Task: estimate the r2SCAN + spin-orbit coupling result for electrons in CaPtF6 (R-3) (remark: The electrons are so heavy that they may hop rather than move in bands, which the calculation assumes).
Answer: Seebeck coefficient at 600 K (doping 1e+18 per cm³) -864 μV/K, Seebeck coefficient at 600 K (doping 1e+19 per cm³) -665 μV/K, Seebeck coefficient at 600 K (doping 1e+20 per cm³) -467 μV/K and Seebeck coefficient at 600 K (doping 1e+21 per cm³) -268 μV/K

Q: What does r²SCAN give for ScBiSr<sub>2</sub>O<sub>6</sub> (No. 14) (600 K)?
A: The cubic forces at classical thermal displacements percent of harmonic is 22, the four phonon percent of heat carrying phonons scattering is 15 and the tunnelling percent of conductivity is 29.

Q: What does r²SCAN give for BaPdSe<sub>2</sub>O<sub>6</sub> (No. 15) (300 K)?
A: The median speed (heat carriers along the best direction) is 1.6 km/s and the median lifetime (heat carriers along the best direction) is 2.3 ps.

Task: estimate the r²SCAN result for Tl2ZnI4 (P21).
Answer: powder d 4.49 pm/V, largest d with pump and harmonic polarised alike 9.77 pm/V and Miller ratio 0.073 pm/V

Q: What does r²SCAN give for La3Pt4Zn4 (Immm)?
A: The percent change of axes for 1 percent of volume (a) is 0.20, the percent change of axes for 1 percent of volume (b) is 0.46 and the percent change of axes for 1 percent of volume (c) is 0.34.

Task: estimate the r2SCAN + spin-orbit coupling result for hole transport in AlCuTeSe (No. 9).
Answer: Seebeck coefficient at 300 K (doping 1e+18 per cm³) 432 μV/K, Seebeck coefficient at 300 K (doping 1e+19 per cm³) 247 μV/K, Seebeck coefficient at 300 K (doping 1e+20 per cm³) 119 μV/K and Seebeck coefficient at 300 K (doping 1e+21 per cm³) 62 μV/K

Task: estimate the r²SCAN result for Ba2WO3F4 (Cc).
Answer: switching barrier upper bound 78.7 meV/atom, polar well depth upper bound 64.9 meV/atom, ideal switching field upper bound 56.2 MV/cm and non-polar reference's energy above the crystal 64.9 meV/atom

Q: What does r2SCAN + spin-orbit coupling give for electrons as charge carriers in Al<sub>2</sub>CaSrSi<sub>2</sub>N<sub>6</sub> (No. 1)?
A: The Seebeck coefficient at 900 K (doping 1e+18 per cm³) is -738 μV/K, the Seebeck coefficient at 900 K (doping 1e+19 per cm³) is -540 μV/K, the Seebeck coefficient at 900 K (doping 1e+20 per cm³) is -343 μV/K and the Seebeck coefficient at 900 K (doping 1e+21 per cm³) is -160 μV/K.

Task: estimate the r2SCAN and r2SCAN+rVV10 result for AlInMgTe<sub>4</sub> (No. 82) (remark: signs depend on the cell's orientation).
Answer: Pockels coefficient (r63) -4.95 pm/V, Pockels coefficient (r41) -3.98 pm/V, Pockels coefficient (r13) 1.32 pm/V and Pockels coefficient (r51) 1.27 pm/V

Q: What does HSE give for Al<sub>6</sub>NaRb<sub>2</sub>F<sub>21</sub> (No. 5)?
A: The electronic permittivity is 1.85, the refractive index is 1.36, the birefringence is 0.005, the reflectance below the gap is 0.023 and the electronic polarisability is 20.6 Å³ per formula unit.

Q: What does HSE give for BaSn2O2(OH)2 (P21/m)?
A: The electronic permittivity is 4.20, the refractive index is 2.05, the birefringence is 0.254, the reflectance below the gap is 0.118 and the electronic polarisability is 18.1 Å³ per formula unit.

Task: estimate the r2SCAN+rVV10 result for orthorhombic PdS<sub>2</sub> (No. 61) (600 K).
Answer: lattice thermal conductivity (a) 13 W/(m K), lattice thermal conductivity (b) 15 W/(m K) and lattice thermal conductivity (c) 1.4 W/(m K)